InGaAlP3 (P3m1, no. 156), +1% biaxial strain in the (0001) plane
functional: r2SCAN
remark: without LO-TO splitting
ω_max(Γ): 439 cm^-1

In2Ga2S3Te (P3m1, no. 156)
functional: MACE-MPA-0+D3(BJ) (machine-learned potential)
remark: without LO-TO splitting
ω_max(Γ): 294 cm^-1

lithium telluride (P6_3/mmc, no. 194)
functional: SG4
remark: without LO-TO splitting
ω_max(Γ): 482 cm^-1

calcium peroxide (Pna2_1, no. 33), -3% biaxial strain in the (001) plane
functional: r2SCAN
remark: without LO-TO splitting
ω_max(Γ): 892 cm^-1

silver gallium telluride (P-4m2, no. 115)
functional: r2SCAN
remark: without LO-TO splitting
ω_max(Γ): 220 cm^-1

LaCoIrGe2 (I-4m2, no. 119)
functional: vdW-DF2
remark: without LO-TO splitting
ω_max(Γ): 215 cm^-1

Be5STe4 (R3m, no. 160)
functional: MACE-MPA-0 (machine-learned potential)
remark: without LO-TO splitting
ω_max(Γ): 548 cm^-1

YHBr2 (P63/mmc)
functional: HSE06+D3(BJ)
remark: without LO-TO splitting
ω_max(Γ): 1176 cm^-1

Au2SnGeBr6 (R-3, no. 148)
functional: PBEsol
remark: without LO-TO splitting
ω_max(Γ): 166 cm^-1

Al5P3Sb2 (R3m, no. 160)
functional: PET-OMAD-S (machine-learned potential)
remark: without LO-TO splitting
ω_max(Γ): 421 cm^-1

YCuMnGe2 (I-4m2, no. 119), +1.5% uniaxial strain along [110], other dimensions held
functional: HSE06
remark: without LO-TO splitting
ω_max(Γ): 254 cm^-1

NaAgPo (P4/nmm, no. 129)
functional: PBEsol+D3(BJ)-ATM+SOC
remark: without LO-TO splitting
ω_max(Γ): 163 cm^-1

BaTa2O6 (Pbam)
functional: HISS
remark: without LO-TO splitting
ω_max(Γ): 875 cm^-1

stannite-type Cu2CdGeTe4, -1.6% uniaxial strain along [001]
functional: r2SCAN
remark: without LO-TO splitting
ω_max(Γ): 224 cm^-1

Mg2SnPbPAs3 (P1, no. 1)
functional: PBEsol
remark: without LO-TO splitting
ω_max(Γ): 335 cm^-1

NaInH4 (Cmcm, no. 63)
functional: PBEsol
remark: without LO-TO splitting
ω_max(Γ): 1689 cm^-1